(11-1) BiAu3(NO2)4(NO3)16 surface [P-1]
functional: r2SCAN+rVV10
surface energy: 0.24 J m⁻²

(304) Ta2NbRh3 surface [Pmma]
functional: r²SCAN
surface energy: 2.60 J m⁻²

(130) Ti3SiC surface [Cmcm]
functional: r²SCAN
surface energy: 2.04 J m⁻²

MoPd4 [R-3m], (0001) surface
functional: r2SCAN+rVV10
surface energy: 1.72 J m⁻²

(110) BaGa2As2 surface [P2/m]
functional: r²SCAN
surface energy: 0.54 J m⁻²

KCuTe [P63/mmc], (11-23) surface
functional: r²SCAN
surface energy: 0.37 J m⁻²

Ag2BeSiO4 [Pca21], (100) surface
functional: r²SCAN
surface energy: 0.80 J m⁻²

(10-1) Ag2SiS3 surface [P21/c]
functional: r²SCAN
remark: perhaps lowered by a distortion
surface energy: 0.30 J m⁻²

Ta8Sn [I4/mmm], (110) surface
functional: r²SCAN
surface energy: 2.09 J m⁻²

Mg4CdTe5 [P3m1], (10-10) surface
functional: r2SCAN+rVV10
surface energy: 0.41 J m⁻²

(010) Mg3Nb2O8 surface [C2/c]
functional: r²SCAN
surface energy: 1.00 J m⁻²

(311) cubic titanium disulfide surface
functional: r²SCAN
surface energy: 0.59 J m⁻²